Computed values

- alpha-Al2O3, hydrogen–calcium defect pair (H_i–Ca_Al), charge -1, spin 1/2, about C1 symmetry, nucleus: O with 4 Al at 1.86 to 1.98 Å and 1 H at 2.06 Å, 2.06 Å from the atom with the most spin, the higher in isotropic coupling's size of 2 such: r²SCAN on HSE06 geometries (remark: this charge is never the stable one) nuclear quadrupole coupling constant of ¹⁷O 2.18 MHz, N↑ − N↓ in the atom's Voronoi cell 0.048 electrons